Computed values

We ran DFT (PBEsol) on a neutral missing O atom (site 2 of 2) in rhombohedral ordered MgGe0.5Si0.5O3 in R3 (40-atom cell, μ_i = μ_i(pure element)) and found that its ΔE_f is 5.92 eV.
We ran DFT (LDA) on In on the Pb site in trigonal Pb2TiS6 in P-3m1 (site fraction 1/8) (remark: doubtful) and found that its total magnetization of the cell is 0.000 μ_B and its largest single-site spin moment (m_max) is 0.000 μ_B.
We ran DFT (LDA) on FeB-type titanium monosilicide and found that its volume is 14.1 Å3/atom.
We ran DFT (PBE) on a two-dimensional crystal of boron nitride and found that its in-plane ⟨Y_2D⟩ is 275.1 N/m.
When a sheet of Sn2SSe in Amm2 (1 layer) is calculated with r²SCAN+rVV10 (remark: doubtful), the IP is 4.56 eV.
We ran DFT (PBEsol) on a neutral missing Li atom in monoclinic CdLi2SiO4 in C2/m (24-atom supercell, -2.4% in-plane biaxial strain, (001)-oriented in the ordered crystal's frame, pure-element reservoirs) and found that its ΔE_f is 3.97 eV.
When a neutral missing In atom (site 2 of 2) in defect chalcopyrite zinc indium selenide ((001) biaxial strain ε = -1%, 35-atom cell, relative to the pure elements) is calculated with DFT (r2SCAN) (remark: doubtful: it includes the strain energy of another functional's geometry), the ΔE_f is 3.77 eV.
We ran HSE06@PBE on the (11-20) facet of rhombohedral CdPbS2 in R-3m (6.0-Å-thick slab) and found that its electron affinity (EA) is 3.90 eV.
We ran DFT (PBEsol) on the (001) surface of scheelite-type YAsO4 in I41/a (11.1 Å film) and found that its IP is 7.41 eV.
When In substituting for Ca in SrCa2F6 in I4/mmm (25% In) is calculated with HSEsol (remark: doubtful: the moment doesn't fit the electron count, so bands are partly filled on this k-mesh), the calculated largest energy gap near the Fermi level is 4.750 eV, the calculated energy gap between occupied and unoccupied states is 0.000 eV, the total magnetization of the cell is 0.500 μ_B and the largest single-site spin moment (m_max) is 0.291 μ_B.
We ran PW91 on the (11-20) facet of wurtzite beryllium monoxide (10.8-Å-thick slab) and found that its electron affinity (EA) is 1.37 eV. In the lab, BeO (P63mc) shows an electron affinity of 1.5 eV.
We ran DFT (PBE) on the (110) facet of face-centered cubic cobalt metal (5.0-Å-thick slab) and found that its magnetization M is 1.74 Bohr magnetons per atom.
We ran DFT (PBE) on a (001) slab of titanium disilicide (thickness ≈ 11 Å, V substituted for the outermost Ti) and found that its density of states within about 0.2 eV of the Fermi energy is 0.593 states/eV per atom.
When Sn substituting for Ge in Zr5Ge3 in P63/mcm (16.7% Sn) is calculated with DFT (PBEsol), the density of states within about 0.4 eV of the Fermi energy is 0.528 states/eV per atom.
We ran DFT (PBE) on RbAlHf2O6 in P4/mmm and found that its lattice parameter a is 5.970 angstrom, its unit-cell edge length c is 4.087 angstrom, its calculated density is 6.445 g/cc, its average distance from each atom to its closest neighbor is 2.038 angstrom and its mean nearest-neighbor distance d_NN(O) is 1.911 angstrom.
We ran DFT (PBEsol) on a (010) slab of sodium hyperoxide (thickness ≈ 8 Å, C substituted for the outermost O) and found that its density of states within about 0.2 eV of the Fermi energy is 0.357 states/eV per atom.